| Formula | Space group | System | Method | Remark | Result |
|---|---|---|---|---|---|
| rhombohedral Ga2Al5P4As3 | R3m | - | PBEsol | - | electron effective mass 0.33 electron masses |
| Cs2Cd2AsBi | P4mm | - | HSE12 | doubtful | calculated smallest direct gap 0.595 eV |
| trigonal Al2Ga2N3As | P3m1 | uniaxial strain ε = -2.4% along [0001] | OFR2 | - | volume 13.2 Å³ per atom |
| monoclinic Pb2ZnO2Cl2 | C2/m | under biaxial strain of +3% in the (001) plane, other dimensions fixed | HSE06 | - | calculated smallest direct gap 3.589 eV |
| orthorhombic Fe4PtNi | Cmmm | under biaxial strain of +1.6% in the (001) plane, other dimensions fixed | r2SCAN | - | magnetic moment 2.08 μB per atom |
| monoclinic Ag3Pd5 | Cm | - | HSE06 | - | calculated band gap 0.00 eV |
| triclinic Zr2VTe4 | P-1 | - | PET-OMat-S (machine-learned potential) | - | volume 26.1 Å³ per atom |
| trigonal BaCa2ZnSi2O8 | P-3m1 | - | r2SCAN | - | volume 12.5 Å³ per atom |
| Pt2NiAgAl6 | P3m1 | - | r²SCAN+rVV10 | - | formation energy -0.67 eV per atom |
| orthorhombic ScCrO4 | Cmcm | - | LAK | - | magnetic moment 0.17 μB per atom |
| orthorhombic Zr2Rh4NiPd | Cmmm | - | r2SCAN | - | lattice constant a 7.643 Å; lattice constant b 7.930 Å; lattice constant c 3.955 Å; density 10.52 g/cm³; mean distance to the nearest neighbour 2.718 Å |
| Sc5Ag4Cd | P4/mmm | - | PBEsol | - | volume 19.7 Å³ per atom |
| h-BN | P63/mmc | +1.5% uniaxial strain along [1-100], other dimensions held | non-SCC DFTB+LJ (tight binding) | - | electron effective mass 0.58 electron masses |
| HgCd4Se2Te3 | R3m | on the lattice of HgZn4Se2Te3 | HSE06 | - | calculated smallest direct gap 1.066 eV |
| rhombohedral USn | R-3m | - | SOGGA | - | density of states within about 0.2 eV of the Fermi level 2.171 states/eV per atom; mean Fermi velocity 2.512 10⁵ m/s; spin polarisation near the Fermi level 51.07 %; largest spin moment on one atom 1.740 μB |
| monoclinic Al3GaBP5 | Cm | uniaxial strain ε = +2% along [001] | HSE06 | - | longest distance from B to its first shell of neighbours 2.154 Å; mean transverse strain -0.587 % |
| orthorhombic SrCuSe2 | Cmcm | +2.4% isotropic strain within the (001) plane | r2SCAN | - | longest distance from Cu to its first shell of neighbours 2.417 Å; strain normal to the (001) plane -1.094 % |
| C7H6N2 | P21 | at 0.5 GPa | LDA | doubtful | hole mass (harmonic mean over directions) 6.022 m_e |
| cubic Y3PbC | Pm-3m | -0.8% isotropic strain within the (110) plane | PBEsol | - | volume 22.6 Å³ per atom |
| tetragonal AgGaS2 | - | - | r2SCAN | - | median energy of the optical transitions 6.096 eV |
| CdSc2HfO6 | P-6m2 | - | LDA | - | volume 12.6 Å³ per atom |
| hexagonal BaRh3Ge2 | P6/mmm | - | r²SCAN+SOC | - | volume 18.3 Å³ per atom |
| hexagonal WSi2 | P6222 | -0.8% uniaxial strain along [1-100] | r2SCAN | - | mean transverse strain 0.155 % |
| trigonal Co7Ni2 | P-31m | - | PBEsol | - | lowest optical phonon at the zone centre (negative if imaginary) 133.2 cm⁻¹ |